bare W(110), reaction Hf(OtBu)4 → Hf(OtBu)3* + OtBu* (Hf(OtBu)4 = tetrakis(tert-butoxo)hafnium) at a full inhibitor layer of pyridine (bound by pyridine → C5H4N* + ½ H2; 4.7 per nm²), 1.48 nm² cell, gas at 10 Pa
functional: transition-state theory on r2SCAN+rVV10
remark: not checked against measurements; a structure isn't fully relaxed; from a constrained structure, not a true saddle; the final products' energy is unknown; the inhibitors move aside, over an unknown barrier; with estimated vibrations
log10 of the site-normalised net rate (s⁻¹) at 150 °C, parallel reactions not considered: -57.1
log10 of the site-normalised net rate (s⁻¹) at 250 °C, parallel reactions not considered: -47.6
log10 of the site-normalised net rate (s⁻¹) at 350 °C, parallel reactions not considered: -41.1

gaseous Ta(NH2)4⁻, singlet, anion of: tetraamidotantalum
functional: B2GP-PLYP-D3(BJ)//ωB97X-D3(BJ)
remark: the ion is at best metastable
ΔE_elec(triplet − singlet): 0.50 eV

clean TiN (100) facet, reaction [C2H3O2]* + MoOCl4 → Cl* + [C2H3O2]MoOCl3* at a full inhibitor layer of acetic acid (bound by AcOH → C2H3O2* + ½ H2; 5.6 per nm²), slab cell with a surface area of 1.78 nm²
functional: rev-vdW-DF2//r2SCAN+rVV10
remark: not checked against measurements; an unconfirmed saddle
ΔE‡ relative to the separated reactants: 0.60 eV

α-cristobalite SiO2(101) with 4.9 single silanols per nm², reaction O-BCl2* + H2O → O-BCl(OH)* + HCl (co-reactant's ligand exchange; following O-H* + BCl3 → O-BCl2* + HCl; the grafted B is bonded to one O of the surface), 1.63 nm² cell
functional: rev-vdW-DF2//r2SCAN+rVV10
remark: not checked against measurements
pre-reaction adsorption energy, negative when bound: -0.85 eV
reaction energy after desorption of the gaseous product, relative to the separated reactants: -0.47 eV
reaction energy at the most stable site found, from separated reactants to separated products: -0.61 eV
ΔE_rxn from the separated reactants to the adsorbed products, prior to desorption: -0.87 eV
desorption energy of the gas-phase product: 0.40 eV

Mo(110) with one threefold-site O atom per two top-layer Mo atoms (2×1 periodicity), N atom (in NH2; bonded to 2 H, and to 2 Mo of the surface) of the adsorbed product of the step NH3 → NH2* + H* (NH3 dissociates at a bond to H), surface coverage 0.89 nm⁻²
functional: PBEsol ΔSCF on r2SCAN+rVV10 geometries
remark: not checked against measurements; the product may have lower forms
XPS chemical shift of N 1s vs. N bonded to 3 H in NH3(g) (adsorbate-free surface work function added): -2.23 eV

O at an interstitial site in amorphous In-Zn oxide (In:Zn = 1:3 at. ratio), charge -2, as an oxide ion, with O bonded to Zn at 2.04 Å, In at 2.10 Å, Zn at 2.15 Å, In at 2.16 Å
functional: r²SCAN
remark: a learned potential made the glass
largest harmonic vibrational wavenumber with only the defect atoms free to move: 506 cm^-1
Bader effective charge of that O: -1.27 e

clean Cu(111), Cl atom (bonded to 3 Cu of the surface) of reacted SiCl4 (split into Cl3Si (on Cu) and Cl (on Cu)), surface coverage 1.14 nm⁻²
functional: PBEsol ΔSCF on r2SCAN+rVV10 geometries
remark: its lab check passed, but had no case like this; other products may be lower
Cl 2p3/2 XPS peak position on a Fermi-referenced binding-energy scale calibrated with one measured line: 198.39 eV

gaseous InF3(py), name: trifluoro(pyridine)indium
functional: binary-encounter-Bethe (BEB) theory on Hartree-Fock orbitals with an ωB97M-V threshold
remark: not checked against measurements
σ_ion (total, electron impact, 12 eV): 0.110 Å²
σ_ion (total, electron impact, 15 eV): 0.732 Å²
σ_ion (total, electron impact, 20 eV): 3.25 Å²
σ_ion (total, electron impact, 30 eV): 8.28 Å²
σ_ion (total, electron impact, 50 eV): 13.8 Å²
σ_ion (total, electron impact, 70 eV): 15.8 Å²

Ir (iridium) (No. 225), freestanding 1.78-nm-thick (111)-oriented thin film, 8 ML thick
functional: r²SCAN
g(EF), electronic density of states per atom at the Fermi level: 0.948 states/(eV atom)

amorphous-phase InGaZnO4, O atom (bonded to 1 In, 1 Ga and 1 Zn; 2.96 Å from the defect) at an O vacancy holding one H (charge -1; as H on metal; the missing O was bonded to 1 In, 1 Ga and 1 Zn; nearest metals Zn at 2.0 Å, In at 2.1 Å, Ga at 2.2 Å, Ga at 2.6 Å and Ga at 2.9 Å)
functional: r²SCAN
remark: not checked against measurements; a learned potential made the glass; it may ionize in a larger cell; metals trap two of the electrons, and in HSE06 such forms are almost never as stable as charge +1; without the cell's charged background, about 0.2 eV higher per unit of positive charge; with the core hole its sign may differ
initial-state ΔBE(O 1s) vs. the O mean in the defect-free film: -0.26 eV
initial-state chemical shift of the O 1s XPS binding energy from the same atom's defect-free value: -0.16 eV

Si3Ge (P-4m2) with a substitutional Sb concentration of 2.5×10²⁰/cm³ (2.08% of Ge lattice sites), atomically ordered alloy, neutral dopants on a regular lattice, r2SCAN cell of the dopant-free crystal, SOC off
functional: TASK on r2SCAN geometries
remark: the same calculation in HSE06 missed its lab check
m_opt,∥c (undoped host, RBA, matched electron concentration): 0.321 m_0
optical effective mass normal to c of the undoped host at the same electron density in the rigid-band approximation: 0.557 m_0

reaction Al(CH3CH(CH2)CH3)(N(CH3)2)* → Al(N(CH3)2)* + CH3CH(CH2)CH3* on Al/Sc-terminated Al3Sc(111)
functional: RPBE//rev-vdW-DF2
remark: the barrier may be too low, as DFT didn't follow the whole path
activation barrier relative to the adsorbed reactant: 1.45 eV